Calculations on a sheet of AgSbGa2S5 (+2% biaxial strain in its plane) with r²SCAN (remark: doubtful) yield a strain energy Es of 4.216 meV atom⁻¹.